Simulation summary

At the DFT (r2SCAN) level, TiTa2Mo4 in C2/m, #12 shows a density ρ of 11.49 g/cm³, a ⟨dNN⟩ of 2.732 Å, an a of 10.14 Å, a length of lattice vector b of 3.187 Å, a cell length c of 7.151 Å and a cell angle beta (conventional cell) of 97.05 degrees.
At the DFT-PBEsol level, KO in P63/mmc shows a density ρ of 2.588 g/cm³, a ⟨dNN⟩ of 2.127 Å, an a of 4.280 Å, a cell length c of 8.911 Å and an average distance from the K site to its 6 nearest neighbors of 2.730 Å. Experimentally, KO (Cmce) has a density of 2.4 g/cm³.
At the r²SCAN+rVV10 level, C26H18N4Ni in Cmc2_1, #36 (at 1 GPa) shows a density ρ of 1.767 g/cm³, a ⟨dNN⟩ of 1.170 Å, a shortest bond length from N to its first coordination sphere of 1.322 Å and a largest N–ligand distance in the first coordination shell of 1.397 Å.
According to HSE06+D3, AgInP2SeS5 in P1, #1 has a density ρ of 3.843 g/cm³, a ⟨dNN⟩ of 2.160 Å, an a of 6.199 Å, a length of lattice vector b of 6.239 Å, a cell length c of 7.008 Å and an average distance from the In site to its 6 nearest neighbors of 2.668 Å.